formula, space group, case, method, remark, result
IGZO, "P2/m, no. 10", "Al substituting for Zn neighboring an In vacancy, Ga and Zn ordered in rows, charge -1, spin 1/2, on the In site with 6 O at a mean 2.19 Å, about Cs symmetry, nucleus: Ga with 5 O at 1.87 to 2.17 Å, 3.7 Å from the atom with the most spin, mean of 2 alike", hybrid DFT (HSE06), -, ⁶⁹Ga quadrupolar coupling constant CQ 9.51 MHz; EFG asymmetry parameter η 0.41; spin density integrated over the atom's Voronoi cell -0.001 electrons
wurtzite gallium(III) nitride, "P6₃mc, no. 186", "Mg substituting for Ga neighboring a N vacancy, charge +1, spin 1/2, about Cs symmetry, nucleus: Ga with 4 N at 1.93 to 1.98 Å, 3.06 Å from the atom with the most spin, mean of 2 alike, the higher in isotropic coupling's size of 2 such", PBEsol on HSE06 geometries, this charge is never the stable one, ⁶⁹Ga quadrupolar coupling constant CQ 11.8 MHz; spin density integrated over the atom's Voronoi cell 0.005 electrons